Calculated properties

[r2SCAN+SOC] (11-20)-oriented TaMoN2 surface (P-6m2, hexagonal), slab thickness = 7.2 Å: calculated band gap = 0.00 eV
[HSE06] (100)-oriented Zr5Cu2Al surface (I4/mmm, tetragonal), slab thickness = 6.4 Å: calculated band gap = 0.00 eV
[LDA] (11-20)-oriented KClF2 surface (R-3m, rhombohedral), slab thickness = 13.0 Å: calculated band gap = 3.09 eV
[PBE0] Cs2Rb2TeSSe4 (Cm, monoclinic): calculated band gap = 2.52 eV
[HSE06] (11-20)-oriented MoZnInF6 surface (P312, trigonal), slab thickness = 11.0 Å: calculated band gap = 3.00 eV
[HSE06] TiTa2Te4 (C2/m, monoclinic): calculated band gap = 0.00 eV
[HISS] TiNbO4 (I41md): calculated band gap = 0.00 eV
[HSE06+D3(BJ)] In2SSeTe (Cm, monoclinic), isolated sheet, 3-layer: calculated band gap = 0.00 eV
[HSE06] Al (P4132): calculated band gap = 0.00 eV; vs observed: Al (phase not stated): band gap = 0 eV (a metal, no gap)
[HSE06] (100)-oriented CaAl4 surface (I4/mmm, tetragonal), slab thickness = 10.7 Å: calculated band gap = 0.00 eV
[HSE06] La2Ni2Ag (P4/mbm), (101) surface, 10.1 Å film: calculated band gap = 0.00 eV
[HSE06] Ni4CuRhAl8 (Cmmm, orthorhombic): calculated band gap = 0.00 eV
[r2SCAN0] Sc2SeSTe (Cm): calculated band gap = 1.69 eV
[HSE06] Pb6Se5Te (C2/m), (010) surface, 19.6 Å film: calculated band gap = 0.76 eV
[rMS-RPBEl] (100)-oriented NbMoO4 surface (I-4m2, tetragonal), slab thickness = 7.9 Å: calculated band gap = 0.00 eV
[AM05] Sr2Au3Ga6 (P-62m), (10-10) surface, 13.6 Å film: calculated band gap = 0.00 eV
[LDA] SrAgP (P6_3/mmc, hexagonal): calculated band gap = 0.17 eV
[HSE06] TaAl (P63/mmc), (10-10) surface, 12.6 Å film: calculated band gap = 0.00 eV; vs observed: bulk TaAl (phase not stated): band gap = 0 eV (metallic, no gap)
[HISS] (10-10)-oriented HfAu2Al surface (P6_3/mmc, hexagonal), slab thickness = 3.8 Å: calculated band gap = 0.00 eV
[r2SCAN] ordered AlP0.25As0.75 (P3m1, trigonal): calculated band gap = 2.05 eV
[HSE06] (10-11)-oriented Mg6PtAg2 surface (P-3m1, trigonal), slab thickness = 14.7 Å: calculated band gap = 0.00 eV
[M06-SX] SnSiGeSe6 (C2, monoclinic): calculated band gap = 2.51 eV
[LDA] Sr2Ag2In (P4/mbm): calculated band gap = 0.00 eV
[r2SCAN+D3(BJ)-ATM+SOC] Y8Ti (I4/mmm, tetragonal): calculated band gap = 0.00 eV